| Formula | Space group | Case | Functional | Result |
|---|---|---|---|---|
| wurtzite BP | P63mc | +1.6% uniaxial strain along [0001] | DFT-r2SCAN | energy relative to the unstrained cell 4.191 meV/atom; uniaxial stress, positive in tension 7.292 GPa |
| CuIrHf | Cmcm | -0.8% biaxial strain parallel to (010) | PET-OMat-S (machine-learned potential) | energy relative to the unstrained cell 1.642 meV/atom; mean in-plane stress, positive in tension -2.083 GPa |
| Sn₂BaTl₂Te₄ | C2/m | -1.5% uniaxial strain parallel to [010] | DFT-r2SCAN | energy relative to the unstrained cell 1.063 meV/atom; uniaxial stress, positive in tension -0.619 GPa |
| Ga₃InN₃As | Cm | +2% biaxial strain parallel to (010) | GFN1-xTB (tight binding) | energy relative to the unstrained cell 6.046 meV/atom; mean in-plane stress, positive in tension 2.925 GPa |